First-principles data

crystal & symmetry & case & functional & remark & result & expt. \\
\hline
ordered NaLiTe₀.₅Se₀.₅ & No. 160 & (112̄0)-oriented surface, 7.1-Å-thick slab & PBEsol & - & valence band maximum below the vacuum level 4.63 eV & - \\
InTe & No. 194 & ultrathin sheet, thickness of 3 layers & r2SCAN+rVV10 & - & valence band maximum below the vacuum level 5.11 eV & - \\
Sb₂S₃ & - & I_S (6-fold site) in a sheet, biaxial strain ε_∥ = -0.5%, I doping level 8.33% & HSEsol & doubtful: the k-mesh, or the interpolation on it, may be too coarse & theoretical max. energy gap near E_F 1.058 eV; net spin magnetic moment per cell 0.497 μ_B; largest on-site spin moment 0.036 μ_B & - \\
Ga₄Al₂P₃As₃ & No. 156 & Al_P⁰ (site 3 of 3), 36 atoms/cell & r²SCAN & - & mean outward displacement of first-shell atoms from the defect site 0.123 angstrom; largest displacement of a host atom 0.205 angstrom & - \\
α-cristobalite SiO₂ & No. 96 & (001)-oriented surface, 8.8-Å-thick slab & HSE06 & - & valence band maximum below the vacuum level 9.33 eV & SiO2 (amorphous): ionisation energy = 9.4 eV \\
PdSe₂ & No. 205 & V_Se⁰, 24-atom simulation cell, Pd-rich chemical potentials & MACE-MPA-0 (machine-learned potential) & - & defect formation energy 0.42 eV & - \\
MgO & Fm-3m & (110) surface, 6.0 Å film & PET-OMat-S (machine-learned potential) & - & surface energy per unit area 2.10 J m-2 & MgO (Fm-3m): mean surface energy = 1.04 J/m² (total surface energy, extrapolated to 0 K, heat of solution) \\
Ga & No. 64 & (010)-oriented surface, 3.9-Å-thick slab & PET-OMAD-S (machine-learned potential) & - & surface energy per unit area 0.71 J m-2 & Ga (Cmce): mean surface energy = 0.77 J/m² (293 K) \\
ordered Zn₀.₅Cd₀.₅O & No. 123 & (110)-oriented surface, 6.8-Å-thick slab & r²SCAN & - & surface energy per unit area 0.61 J m-2 & - \\
ordered Hf₁.₅Ti₀.₅CN & No. 99 & - & PBE & - & electronic DOS in a window of about ±0.2 eV centered on the Fermi energy 0.248 states/eV per atom; Hill-averaged shear modulus G_H 188.1 GPa; E_VRH 449.3 GPa; C11 487.8 GPa; C12 140.9 GPa; C13 103.8 GPa & - \\
ScInGa₂Al₄P₈ & No. 6 & - & r²SCAN & - & average distance from In to its 4 nearest neighbors 2.530 angstrom; average distance from Sc to its 4 nearest neighbors 2.553 angstrom & - \\
Sb₃Ga₃Se₆TeS₂ & - & ultrathin sheet & PBEsol & doubtful & valence band maximum below the vacuum level 4.94 eV & - \\
Ge3Sb2SeS2Te3 & Cm & - & PET-MAD-S 1.6 (machine-learned potential) & - & formation energy from the elements -0.09 eV per atom & - \\
Nb₃AlC₂ & No. 194 & V_Nb⁰ (3-fold site), relative to the pure elements, supercell of 48 atoms & PET-OMAD-S (machine-learned potential) & - & defect formation energy 3.82 eV & - \\
IrRhAs₂I₂ & - & ultrathin sheet & LDA & doubtful & work function φ 4.77 eV & - \\
TaFeP & No. 62 & (001)-oriented surface, 6.9-Å-thick slab & PBEsol & doubtful & electronic DOS in a window of about ±0.2 eV centered on the Fermi energy 0.907 states/eV per atom & - \\
Ba₂AlSb & - & slab model of the (010) surface, film thickness ~10 Å, plane indexed on the ordered lattice, P replacing the outermost Sb atoms & PBEsol & - & work function φ 2.68 eV & - \\
WC-type MoP & - & (112̄0)-oriented surface, 9.6-Å-thick slab & SevenNet-l3i5 (machine-learned potential) & - & surface energy per unit area 1.68 J m-2 & - \\
Ge₂SiN₄ & No. 74 & V_N⁰ (next to 2 Ge and 2 Si), relative to the pure elements, supercell of 28 atoms & LAK & doubtful: it includes the strain energy of another functional's geometry & defect formation energy 3.61 eV & - \\
CoNi & No. 227 & (001)-oriented surface, 3.5-Å-thick slab & rev-vdW-DF2 & - & theoretical band gap 0.00 eV & - \\
WVC₂ & No. 25 & - & MACE-MPA-0 (machine-learned potential) & - & B_0 398 GPa & - \\
galena (PbS) & No. 225 & (001)-oriented surface, 9.0-Å-thick slab & PBE & - & valence band maximum below the vacuum level 4.47 eV & PbS (Fm-3m): ionisation energy = 5 eV (photoemission threshold) \\
ordered Ga₀.₇₅Al₀.₂₅As₀.₇₅Sb₀.₂₅ & No. 8 & (010)-oriented surface, 6.1-Å-thick slab & HSE06@PBE & - & valence band maximum below the vacuum level 5.29 eV & - \\
ordered MoAs₀.₅P₀.₅ & No. 26 & (010)-oriented surface, 6.4-Å-thick slab & PBE & - & surface energy per unit area 2.18 J m-2 & - \\